DFT results

We ran r2SCAN with semicore states on a Ga atom (bonded to 5 O at 1.86 to 2.06 Å) in a-GaZnO (Ga:Zn = 5:1) (defect-free, quenched sample 5) (remark: such values missed their lab check; a learned potential made the glass) and found that its ⁷¹Ga NMR quadrupolar coupling parameter C_Q is -8.4 MHz.
When a Ga atom (neighbours O at 1.84, 1.85 and 1.91 Å; H at 1.57 Å; nearest metal Zn at 2.96 Å; 1.57 Å from the defect) at interstitial H (charge -1; as H on metal; nearest metals Ga at 1.6 Å, Ga at 2.7 Å, Zn at 2.8 Å, Zn at 3.0 Å and Ga at 3.0 Å) in a-GaZnO (Ga:Zn = 2:1) is calculated with HSE06 on r2SCAN geometries (remark: such values missed their lab check; a learned potential made the glass; usually not the lowest form at this charge; includes a lasting rearrangement of the glass), the ⁷¹Ga NMR quadrupolar coupling parameter C_Q is 22.8 MHz and the quadrupolar asymmetry is 0.47.
When a Ga atom (bonded to 4 O at 1.82 to 1.87 Å) (the higher in coupling of 2 such) in a-InGaO (In:Ga = 1:5) (defect-free, quenched sample 3) is calculated with r2SCAN with semicore states (remark: such values missed their lab check; a learned potential made the glass), the ⁷¹Ga NMR quadrupolar coupling parameter C_Q is 13.8 MHz.
When a Ga atom (with a share of the trapped electrons; neighbours O at 1.93, 1.96, 1.98 and 1.98 Å; nearest metal Ga at 2.53 Å; 1.55 Å from the defect) at an O vacancy (charge 0; the missing O was bonded to 3 Ga; nearest metals Ga at 1.4 Å, Ga at 1.5 Å, Ga at 2.3 Å, Ga at 3.3 Å and Ga at 3.3 Å) in am-Ga2O3 is calculated with r²SCAN (remark: such values missed their lab check; a learned potential made the glass), the ⁷¹Ga NMR quadrupolar coupling parameter C_Q is 7.0 MHz and the quadrupolar asymmetry is 0.37.